Simulation summary

When monoclinic AsPd6Sr2Zn (space group C2/m, no. 12) is calculated with r2SCAN meta-GGA, the unscreened Drude plasma energy is 2.68 eV, the smallest eigenvalue of the unscreened plasma frequency tensor is 1.88 eV, the lowest volume plasmon energy Ep is 9.53 eV, the opaque-surface solar absorptance α_sol is 47 %, the daylight transmission at 10 nm thickness is 26 % and the hyperbolic window width is 0.00 eV.

We ran r2SCAN meta-GGA on rhombohedral Ag2CaZn9 (space group R-3m, no. 166) and found that its unscreened Drude plasma energy is 3.86 eV, its smallest eigenvalue of the unscreened plasma frequency tensor is 3.67 eV, its lowest volume plasmon energy Ep is 11.31 eV, its plasmonic quality factor −ε1/ε2 at 633 nm is 0.23, its opaque-surface solar absorptance α_sol is 32 % and its daylight transmission at 10 nm thickness is 15 %.